fluorinated wurtzite ZnO(0001) with 5.6 F per nm² in bridging sites, etch step *ZnF2 + *O + HF(g) + HF(g) → *ZnF2-F + *O-H + HF(g), where F is shared with Zn and Zn (HF splitting its H-F bond over ZnF2 and O, with a second HF as the proton's relay), A_cell = 1.08 nm²
functional: rev-vdW-DF2//r2SCAN+rVV10
remark: not checked against measurements; a barrierless path may exist; a higher saddle may lie on the way; other bonds change too; the polar slab has an unscreened field; the product isn't quite the equation's; the saddle covers only a later part of the step; the saddle covers only part of the step
Ea,rev (from adsorbed products): 0.24 eV